* cubic Co3Si7 [Im-3m]: GFN1-xTB (tight binding) bulk modulus B 149 GPa
* orthorhombic RbIO3 [Pmn2_1], F at the O position (2-fold site), 1 in 24: DFT (PBEsol) net μ_spin per cell 1 μ_B, maximum spin magnetic moment on a single atom 0.138 μ_B